DFT results

compound	symmetry	system	theory	largest atomic moment, m_max [μ_B]	minimum local magnetic moment (negative if antiparallel to the largest) [μ_B]	net magnetic moment per 12-atom cell (sum of atomic moments) [μ_B]
cobalt	P63/mmc	freestanding 2.38 nm (0001) film, number of atomic layers N = 12	DFT-PBEsol	1.69	1.56	19.08